First-principles data

Compound; Space group; Method; Volume [Å³/atom]
AlFe3Y2; R-3m; PET-OMat-S (machine-learned potential); 16.5